Simulation summary

PET-OMat-S (machine-learned potential) gives Mg8Ga2SnPb in #139 a compression modulus of 41 GPa. BEEF-vdW predicts that neutral V(I) (site 1 of 2) in KBa2TlI6 in #146 (30-atom cell) has a M_tot per cell of 1 μB and a max. atomic spin moment ms of 0.108 μB. PBEsol predicts that a neutral Ir vacancy in Cs2IrOCl5 in Cmcm (36-atom cell) has a M_tot per cell of 5 μB and a max. atomic spin moment ms of 0.752 μB. HISS predicts that Hf(Np) in NpSi3 in #123 (1 in 8) (remark: doubtful) has a M_tot per cell of 3.392 μB. r²SCAN+D3(BJ) gives Sb3Se2S in #1 (remark: doubtful: it includes the strain energy of another functional's geometry) a formation energy of -0.15 eV atom⁻¹. HSE06 gives Te substituting for I (next to 2 Ca and 1 Sr) in a sheet of Sr2CaI6 (1 in 18) a lattice parameter along the a axis of 4.803 Å, a b of 24.45 Å, an out-of-plane distance between the outermost atoms of 3.721 Å, an average of the 3 shortest interatomic distances from the doping site of 3.197 Å and a change in the in-plane area per atom of 1.154 %. rMS-RPBEl predicts that Nb5Bi(100) surface in #65 (4.6 Å film) (remark: doubtful) has a N(E) within ~0.2 eV of EF of 0.834 states/eV per atom. HISS gives Nb4W2Mo3(11-20) surface in #164 (4.5 Å film) (remark: doubtful: it includes the strain energy of another functional's geometry) a surface energy of 3.21 J/m2. TM gives P substituting for Te (site 2 of 3) in Sb4Te3 in C2/m (1 in 18) (remark: doubtful: it includes the strain energy of another functional's geometry) an energy of substitution of 0.69 eV. vdW-DF2 predicts that MnP-type nickel monosilicide has a formation energy of -0.23 eV atom⁻¹. As measured, it has a formation enthalpy of -20.6 kcal/mol (298 K). SCAN+rVV10 predicts that a neutral Xe interstitial in YPd6Sb4 in P-6m2 (33-atom cell, from the pure elements) (remark: doubtful: it includes the strain energy of another functional's geometry) has a formation energy of 5.24 eV. rVV10 predicts that a nanosheet of SbAsTe3 in #12 (1 layer) has a formation energy of 0.09 eV atom⁻¹. r²SCAN+SOC gives a neutral Zn vacancy (site 2 of 2) in MgTiRh4Zn2 in P4/mmm (32-atom cell) a N(E) within ~0.4 eV of EF of 0.464 states/eV per atom. rev-vdW-DF2 predicts that Sn3PtS8 in #10 (remark: doubtful) has an electron effective mass m* of 0.55 m₀. AM05 predicts that the (110) surface of Nb2W2Mo in Fmm2 (9.1 Å film) (remark: doubtful: it includes the strain energy of another functional's geometry) has a surface energy of 3.39 J/m2. LDA gives HfWO4(100) surface in #129 (3.5 Å film) a computed band gap Eg of 0.23 eV. r²SCAN predicts that the (10-10) surface of ScIrGa in P-62m (18.2 Å film) has a N(E) within ~0.2 eV of EF of 0.591 states/eV per atom. LDA gives LaCo2SiN in Cmcm a N(E) within ~0.4 eV of EF of 0.884 states/eV per atom, a spin polarization ratio near the Fermi energy of -1.75 % and a max. atomic spin moment ms of 0.387 μB. r²SCAN gives W(V) in HfVGa in #139 (1 in 10) a N(E) within ~0.4 eV of EF of 0.784 states/eV per atom. HISS predicts that Zr2AuC(100) surface in #63 (6.5 Å film) has a N(E) within ~0.2 eV of EF of 0.537 states/eV per atom. HSE06 predicts that PtAl4Ge(101) surface in #123 (6.9 Å film) has a N(E) within ~0.2 eV of EF of 0.161 states/eV per atom. PBEsol predicts that Nb(Zr) (next to 3 Si and 4 Zn) in Zr2ZnSi in #5 (1 in 14) has a N(E) within ~0.4 eV of EF of 0.652 states/eV per atom. BLYP predicts that Sc substituting for V (site 2 of 2) in WV2IrO8 in Imm2 (1 in 6) (remark: doubtful: it includes the strain energy of another functional's geometry) has an energy of substitution of -2.61 eV. r²SCAN gives Y substituting for Zr in Zr4RhGe in I422 (1 in 16) a N(E) within ~0.4 eV of EF of 0.935 states/eV per atom.